Computed values

rev-vdW-DF2 run on WO2Cl2(ads) on Si-terminated t-WSi2(112) (Cl precoverage = 8.0 nm⁻²), periodic surface cell of 1.24 square nanometres (remark: the surface itself rearranges; the layer rearranges into a higher form than its reference, and a lower one may exist; an adsorbed state may be short-lived; the layer has a lower arrangement that the search missed; may include a further rebuilding of the surface) finished: shortest W-Si distance (adsorbate W, surface Si) = 2.54 Å, minimum W(ads)-W(surf) bond distance = 2.94 Å, shortest Cl-Si distance (adsorbate Cl, surface Si) = 2.16 Å, shortest O-Si distance (adsorbate O, surface Si) = 1.70 Å, shortest O-W distance (adsorbate O, surface W) = 2.17 Å, longest W–Cl bond in the adsorbed species = 2.60 Å